Computed values

| Crystal | Space group | Case | experimental value | Theory | Result |
|---|---|---|---|---|---|
| phosphorus pentachloride (PCl<sub>5</sub>) | C2/m, no. 12 | - | PCl5 (tetragonal, P4/n): density = 2.1 g/cm³ | r2SCAN+D4 | mass per unit volume 2.28 g/cm^3; energy relative to the most stable decomposition products -81 meV per atom |
| CsTi2F7 | P4/mmm | - | - | r2SCAN+U | net magnetization 0.00 Bohr magnetons per atom |
| ScCoSn | Imm2, no. 44 | - | - | r²SCAN | net magnetization 0.00 Bohr magnetons per atom |
| titanium trichloride (TiCl<sub>3</sub>) | Pnnm, no. 58 | - | TiCl3 (phase not stated): formation enthalpy = -165 kcal/mol, or -1.79 eV/atom (298 K) | GGA-PBE | E<sub>form</sub> -1.58 eV atom⁻¹ |
| MnPO<sub>3</sub>F | P6<sub>3</sub>mc, no. 186 | compare: mixture | - | DFT-LDA | LDA equilibrium volume 11.47 Å³/atom; E<sub>form</sub> calculated within the LDA -2.247 eV atom⁻¹; largest atomic magnetic moment in the local density approximation 4.05 Bohr magnetons |
| Mo<sub>3</sub>SeS<sub>3</sub> | R-3, no. 148 | - | - | r2SCAN+rVV10 | atomic volume 19.1 Å³/atom |
| La<sub>4</sub>Fe<sub>3</sub>RuO<sub>12</sub> | P-1, no. 2 | - | - | r2SCAN+U | largest local moment 3.93 Bohr magnetons; μ_0M_s 0.19 T; energy gain of the FM state over the most stable alternative spin configuration -107 meV per magnetic atom |
| potassium dititanate (K<sub>2</sub>Ti<sub>2</sub>O<sub>5</sub>) | C2/m, no. 12 | - | - | r2SCAN+rVV10 | atomic volume 15.3 Å³/atom |
| Tl<sub>4</sub>Pb<sub>3</sub>Se<sub>5</sub> | R-3m, no. 166 | - | - | HSE | computed E<sub>g</sub>^dir 0.61 eV |
| PaHf<sub>2</sub>O<sub>6</sub> | P4<sub>2</sub>/mnm, no. 136 | - | - | GGA-PBE | largest local moment 0.72 Bohr magnetons; μ_0M_s 0.09 T; magnitude of the spin polarization at the Fermi level 99 %; energy gain of the FM state over the most stable alternative spin configuration 4 meV per magnetic atom |
| strontium arsenate (Sr<sub>3</sub>(AsO<sub>4</sub>)<sub>2</sub>) | R-3m, no. 166 | - | - | HSE | computed E<sub>g</sub>^dir 6.21 eV |
| NaPt<sub>7</sub>Zn<sub>4</sub> | I4/mmm, no. 139 | - | - | r²SCAN | bulk modulus B<sub>0</sub> 183 GPa |
| NaLi<sub>2</sub>Si | F-43m, no. 216 | - | - | GGA-PBE | E<sub>form</sub> 0.02 eV atom⁻¹ |
| MgZr | P-6m2 | - | - | r²SCAN | mass per unit volume 4.30 g/cm^3; energy relative to the most stable decomposition products 88 meV per atom; cohesive energy 3.61 eV atom⁻¹; density of states at the Fermi level 0.55 per eV per atom |
| AgGaSiS4 | I-4 | - | - | PBEsol, at 300 K with vibrations | finite-temperature volume V at room temperature (DFT-PBEsol, vibrations included) 21.62 Å³/atom |
| LuTaOs<sub>2</sub> | Pm-3m, no. 221 | - | - | r²SCAN | mass per unit volume 17.92 g/cm^3; energy relative to the most stable decomposition products -68 meV per atom; cohesive energy 7.59 eV atom⁻¹; density of states at the Fermi level 0.11 per eV per atom |
| Ti<sub>3</sub>Fe<sub>2</sub>Co<sub>2</sub>Sn | R-3m, no. 166 | double counting: fixed, kelvin: 600 | - | PBEsol+DMFT at 600 K with a fixed double counting | magnetic-ion PDOS normalized to the total DOS at the poorer DMFT gap edge (0 when the gap is absent or determined by a wide band) 0.0 % |
| cesium hexafluoroosmate(IV) (Cs<sub>2</sub>OsF<sub>6</sub>) | P-3m1, no. 164 | - | - | r²SCAN | E<sub>form</sub> -2.54 eV atom⁻¹ |
| Gd3PSe3 | R3c | - | - | GGA-PBE | largest local moment 6.90 Bohr magnetons; μ_0M_s 0.49 T; energy gain of the FM state over the most stable alternative spin configuration -6 meV per magnetic atom |
| MgNi<sub>4</sub>As<sub>2</sub> | P4<sub>2</sub>/mnm, no. 136 | - | - | r²SCAN | mass per unit volume 7.30 g/cm^3; energy relative to the most stable decomposition products 11 meV per atom; cohesive energy 4.05 eV atom⁻¹; density of states at the Fermi level 0.50 per eV per atom |
| Heusler Ni<sub>2</sub>MnSn | Fm-3m, no. 225 | - | - | r²SCAN | computed band gap E<sub>g</sub> 0.00 eV |
| K<sub>2</sub>P<sub>2</sub>S<sub>6</sub> | Immm, no. 71 | gap: HSE06, wavelength: 589, thickness: 500 | - | r2SCAN+rVV10 with independent particles and HSE06's gap | ε<sub>∞</sub> (IPA) 4.44 |
| ordered HgI<sub>1.5</sub>Br<sub>0.5</sub> | Pmm2, no. 25 | gap: HSE06, wavelength: 589, thickness: 500 | - | r2SCAN+D3 with independent particles and HSE06's gap | ε<sub>∞</sub> (IPA) 5.19 |
| RbPbLu<sub>4</sub>Te<sub>4</sub> | P-3m1, no. 164 | - | - | r²SCAN | shear elastic modulus 26 GPa; elastic modulus (E) 65 GPa |